Computed values

- GaInO4Zn [P2/m, #10], W–Zn complex (WIn–ZnGa), Ga and Zn ordered in rows, charge 0, spin 1, on the In site with 6 O at a mean 2.19 Å, about Cs symmetry, nucleus: Zn with 4 O at 1.93 to 2.05 Å, 3.56 Å from the atom with the most spin, mean of 2 alike: HSE06 (remark: sensitive to the k-mesh) ⁶⁷Zn quadrupolar coupling constant C_Q 11.6 MHz, η_EFG 0.70, Voronoi atomic spin population ρ 0.002 electrons, atomic s spin population ρ_s (PAW sphere) 0.001 electrons, site-projected net spin of p character (PAW sphere) 0.001 electrons
- wurtzite AlN [P63mc], Zn on Al's site next to Zn on Al's site, charge 0, spin 1, about Cs symmetry, nucleus: Zn with 4 N at 1.94 to 2.30 Å, part of the defect, 1.98 Å from the atom with the most spin: r2SCAN on HSE06 geometries (remark: sensitive to the k-mesh) ⁶⁷Zn quadrupolar coupling constant C_Q 58.1 MHz, Voronoi atomic spin population ρ 0.061 electrons